Calculated properties

Formula	Symmetry	Theory	Electron effective mass m* [mₑ]	expt.
Na₈Fe₂O₇	P2₁/c, no. 14	r2SCAN+U	0.56	-
alpha-GeS	-	r2SCAN+rVV10	0.34	-
Mn₂Cr(PO₄)₃	C2/c, no. 15	r2SCAN+U	1.50	-
CsCdRhF₆	Imma, no. 74	r2SCAN	2.00	-
LaAgNb2O7	I-4m2	r2SCAN	0.57	-
MnF₆	P1̄, no. 2	r2SCAN+U+rVV10	5.80	-
jamesonite (Pb₄FeSb₆S₁₄)	-	r2SCAN	0.70	-
zinc-blende ZnSe	-	r2SCAN	0.13	electron mass = 0.14 m_e (zincblende)
KSrMnCl₅	C2/c, no. 15	r2SCAN+U+rVV10	0.47	-
Cs4MnGe3Br12	Im-3m	r2SCAN+U+rVV10	0.27	-
In₂NpO₆	P4₂/mnm, no. 136	r2SCAN	2.90	-
Ti₃Pd₄Sb₄	I4̄2m, no. 121	r2SCAN	1.60	-
YBiSe₃	P2₁/m, no. 11	r2SCAN+rVV10	0.76	-
Na3MnTi2S6	P-1	r2SCAN	1.90	-
Ca₂Ag₃TaO₆	C2/m, no. 12	r2SCAN	0.54	-
Mg₃Ga₂Cl₈	C2/m, no. 12	r2SCAN+rVV10	2.00	-
La₂PdN₂	I4/mmm, no. 139	r2SCAN	0.38	-
FeSeS	Pmn2₁, no. 31	r2SCAN	1.70	-
Na2Np2O7	P21/c	r2SCAN	1.80	-
CaMgZnF₆	P3̄1c, no. 163	r2SCAN	0.57	-
NaNbN₂	R3̄m, no. 166	r2SCAN	0.69	-
Ba₂ScTaS₆	P2₁/c, no. 14	r2SCAN	0.41	-
Mg3Sb2	C2/m	r2SCAN+rVV10	0.29	-
TlIn₂GaSe₄	I222, no. 23	r2SCAN+rVV10	0.41	-
Au₂O₂(SO₄)	Pc, no. 7	r2SCAN	4.60	-
NaLa₂CuS₄	Cmcm, no. 63	r2SCAN+rVV10	0.83	-
Cs₃HoEr₂Te₆	C2/m, no. 12	r2SCAN+rVV10	0.44	-
Rb2SbO(OH)5	P-1	r2SCAN	0.49	-
CaSn₂F₆	C2/c, no. 15	r2SCAN	2.50	-
K3Sm2ErSe6	C2/m	r2SCAN+rVV10	0.53	-
Re₂O₅(SO₄)₂	Pbcm, no. 57	r2SCAN+rVV10	5.50	-
MgO	Fm3̄m, no. 225	r2SCAN	0.37	-